Calculated properties

[r2SCAN, from the Fermi surface] Al1 B4 Mg1 (Cmmm): direction-averaged plasma frequency = 5.30 eV
[r2SCAN, from the Fermi surface] Se1 Te2 Y3 (P-3m1): direction-averaged plasma frequency = 4.43 eV
[r2SCAN, from the Fermi surface] As1 C1 V2 (P63/mmc): direction-averaged plasma frequency = 4.05 eV
[r2SCAN+rVV10, from the Fermi surface] Se1 Te1 Ti1 (P3m1): direction-averaged plasma frequency = 2.18 eV